Simulation summary

Compound  Symmetry  System  Theory  Remark  Result
Ni6In2SnSb (11-20)  P-6m2  4.1 Å thin film  r2SCAN  -  average nearest-neighbor distance 2.470 Å; film thickness (nucleus to nucleus) 2.693 Å; minimum distance between any two atoms 2.401 Å
D019 Ni3Sn  -  -  vdW-DF3-opt2  -  density of states N(E) averaged over approximately EF ± 0.4 eV 0.810 states/eV per atom
CdZnGeO4  Cm  neutral Cd vacancy (5-fold site), 28-atom cell  r2SCAN  -  total spin moment per cell 2 Bohr magnetons; maximum spin magnetic moment on a single atom 0.430 Bohr magnetons
GeSi2  P63/mmc  Sb_Ge center, 1 in every 12 substituted  TM  doubtful: it includes the strain energy of another functional's geometry  ΔE_sub 0.99 eV
MoAl5  C2/c  Co_Al center (next to 9 Al and 3 Mo), 1 in every 30 substituted  HISS  -  density of states N(E) averaged over approximately EF ± 0.4 eV 0.136 states/eV per atom; spin polarization near EF -3.50 %; total spin moment per cell 1.804 Bohr magnetons; maximum spin magnetic moment on a single atom 1.819 Bohr magnetons
TiNb2Al2  P4/mbm  Mo_Ti center, 1 in every 6 substituted  PBEsol  -  ΔE_sub 0.31 eV
Zn4S2SeTe  Pmm2  Se_Te× center, 32-atom supercell, elemental reference states  MACE-MPA-0+D3(BJ) (machine-learned potential)  -  E_form -0.76 eV
NiAuSn4  P4/mmm  -  BEEF-vdW  -  density of states N(E) averaged over approximately EF ± 0.2 eV 0.429 states/eV per atom
Mg4Pt2GaGe (11-20)  P-6m2  10.9 Å thin film  r2SCAN  -  WF 4.26 eV
BaMg2AgSi (100)  I4mm  4.5 Å thin film  HSE06  -  WF 2.33 eV
ScTi3Fe8  R3m  Cu_Fe center (site 1 of 4), 1 in every 24 substituted  r2SCAN  doubtful  ΔE_sub 0.70 eV
Ti4Ru5Ga  P4/mmm  Pb substituting for Ga, 1 in 4  r2SCAN  -  a-axis lattice constant 3.077 Å; length of lattice vector c 15.28 Å; average of the 14 shortest interatomic distances from the doping site 2.867 Å; change in average atomic volume 1.597 %
Rb2CaZn2Se4  C2/m  -  LDA  -  formation energy -1.21 eV atom⁻¹
Fe5Ni (010)  C2/m  14.6 Å thin film  vdW-DF2  not the ground state  magnetization M 1.17 Bohr magnetons per atom
delafossite copper aluminum oxide (11-20)  R-3m  8.5 Å thin film  r2SCAN+D3(BJ)  -  EA 2.72 eV
B20 PtAl  -  -  r2SCAN+SOC  -  density of states N(E) averaged over approximately EF ± 0.4 eV 0.213 states/eV per atom
SrGe2  Pnma  neutral Ge vacancy (site 2 of 3), 24-atom cell  PBEsol  doubtful: the moment doesn't fit the electron count, so bands are partly filled on this k-mesh  total spin moment per cell 0.625 Bohr magnetons; maximum spin magnetic moment on a single atom 0.062 Bohr magnetons
Ni4ZnO5 (100)  C2/m  4.3 Å thin film  PBEsol  not the ground state  spin polarization near EF -24.77 %
CaLaPTe  R3m  -  SevenNet-0 (machine-learned potential)  -  stiffness matrix element C44 29.61 GPa; isotropic Poisson ratio (VRH) 0.292; aggregate compressional wave velocity VP 4.281 km/s; transverse elastic wave velocity in the polycrystal 2.322 km/s; Debye temperature from elastic constants 247.9 K
BaCa2Mg  P4mm  -  HSE06  -  density of states N(E) averaged over approximately EF ± 0.2 eV 0.922 states/eV per atom; Fermi velocity averaged over the Fermi surface 3.305 10⁵ m/s
YWN3 (001)  C2/c  11.6 Å thin film  PBEsol  -  specific surface energy 1.61 J m-2
Hf5Zr3C8  P3m1  V_C× center (site 8 of 8), 48-atom supercell, elemental reference states  r2SCAN+SOC  doubtful: it includes the strain energy of another functional's geometry  E_form 1.05 eV
BeHg2Te3  Cm  Bi_Hg center, 1 in every 12 substituted  HSE06  -  computed largest energy gap near the Fermi level 1.155 eV; computed energy gap between occupied and unoccupied states 0.000 eV
CaTiF5  C2/c  -  LDA+U  -  computed largest energy gap near the Fermi level 3.195 eV; computed energy gap between occupied and unoccupied states 2.490 eV
Ru2B3  P63/mmc  Au substituting for Ru, 1 in 16  PBEsol  -  ΔE_sub 3.93 eV
GaSiO3  P-31m  (11-20) surface, 9.4 Å film  r2SCAN  -  EA 3.78 eV
Sr3Cu2Sn7  P2/m  V_Cu× center, 24-atom simulation cell  MGGAC  -  density of states N(E) averaged over approximately EF ± 0.4 eV 0.384 states/eV per atom
CoCl3 (cobalt(III) chloride)  C2/m  2D sheet, number of layers: 3  HLE17  -  EA 7.34 eV
In3Al3P5As  Pmm2  As_P× center (site 4 of 5), 24-atom simulation cell  HSE06  -  computed largest energy gap near the Fermi level 1.956 eV; computed energy gap between occupied and unoccupied states 1.956 eV
BaAuIn2Si  I4mm  Si_Au× center, 25-atom simulation cell  PBEsol  -  density of states N(E) averaged over approximately EF ± 0.4 eV 0.338 states/eV per atom
Sc4SbS2  P21/m  V_Sc× center (4-fold site), 28-atom simulation cell  r2SCAN  -  mean outward relaxation of the nearest neighbours around the defect 0.020 Å; displacement d_max of the most displaced host atom 0.137 Å
rock-salt CdS  Fm-3m  Sn substituting for S, 1 in 16  PBEsol  -  a-axis lattice constant 5.441 Å; average of the 6 shortest interatomic distances from the doping site 2.856 Å; change in average atomic volume 2.487 %